Calculated properties

Q: What does HSEsol+SOC give for a (110)-oriented surface of IrRh3 (Pmmm, #47) (film thickness 10.9 Å) (remark: doubtful: it includes the strain energy of another functional's geometry)?
A: The surface energy is 2.65 J/m².

Task: estimate the PBEsol result for a (100)-oriented surface of In4GaP4As (Imm2, #44) (film thickness 6.2 Å).
Answer: theoretical smallest direct gap 0.834 eV

Q: What does HISS give for a (101)-oriented surface of Sc3CuAl2 (P4/mmm, #123) (film thickness 15.3 Å)?
A: The work function is 3.72 eV.

Q: What does r2SCAN give for ScAl5As5Se (P1, #1)?
A: The density of states within about 0.4 eV of the Fermi level is 0.158 states/eV per atom, the shear modulus (Hill average) is 54.14 GPa, the Young's modulus (Hill average) is 134.7 GPa, the highest zone-centre vibration of the computed cell is 345.2 cm⁻¹, the energy of mixing from Sc6As5Se and Al6As5Se in the C2/m structure is 39.43 meV/atom and the Poisson's ratio (Hill average) is 0.244.

Task: estimate the HSE06 result for the (110) surface of YbBr2 (Pbcn) (10.1 Å film).
Answer: electron affinity 2.50 eV

Q: What does PBEsol give for a (010)-oriented surface of V2Se3 (Cm, #8) (film thickness 20.6 Å)?
A: The density of states within about 0.2 eV of the Fermi level is 0.536 states/eV per atom, the spin polarisation near the Fermi level is -2.86 % and the largest spin moment on one atom is 0.891 μB.

Task: estimate the LDA result for Sc2NbSi2 (P4/mbm, #127).
Answer: density of states within about 0.4 eV of the Fermi level 0.841 states/eV per atom

Task: estimate the vdW-DF-C09 result for a neutral copper vacancy defect in CuFe2S3 (Pnma, #62) (24 atoms per supercell, pure elements as reference) (remark: doubtful: it includes the strain energy of another functional's geometry).
Answer: formation energy 0.50 eV

Q: What does r2SCAN give for Cd6S5Te (C2, #5)?
A: The formation energy is -0.77 eV per atom.

Q: What does r2SCAN give for a (10-10)-oriented surface of BeZn2STe2 (P63mc, #186) (film thickness 10.4 Å)?
A: The electron affinity is 3.46 eV.

Q: What does r2SCAN+rVV10 give for YGaAl2N4 (Pm, #6)?
A: The theoretical widest gap near the Fermi level is 2.555 eV and the theoretical gap between filled and empty levels is 2.555 eV.

Q: What does r2SCAN give for phosphorus substituting for nitrogen in Zr5Al3N (P63/mcm, #193) (1 in every 4 substituted)?
A: The density of states within about 0.4 eV of the Fermi level is 0.681 states/eV per atom.

Task: estimate the r2SCAN result for a neutral silicon vacancy defect (next to 4 C) in disilicon carbide (I-4m2, #119) (calculated in a cell of 54 atoms).
Answer: density of states within about 0.4 eV of the Fermi level 0.157 states/eV per atom

Q: What does r2SCAN give for copper substituting for tantalum in tantalum diboride (P-3m1, #164) (1 in every 18 substituted)?
A: The lattice constant a is 3.085 Å, the lattice constant c is 3.315 Å, the mean distance from the doped site to its 12 nearest neighbours is 2.451 Å and the change in volume per atom is -0.101 %.

Task: estimate the PBEsol result for zinc substituting for aluminum in Zr3Ta2AlC2 (P3m1, #156) (1 in every 4 substituted).
Answer: density of states within about 0.4 eV of the Fermi level 0.662 states/eV per atom

Task: estimate the HSE06+D3(BJ) result for neutral antisite sulfur on the hafnium sublattice (next to 4 S and 2 Se) in Hf2VS3Se3 (P1, #1) (calculated in a cell of 36 atoms).
Answer: density of states within about 0.4 eV of the Fermi level 0.046 states/eV per atom, spin polarisation near the Fermi level 72.99 %, net spin moment of the cell 4 μB and largest spin moment on one atom 1.346 μB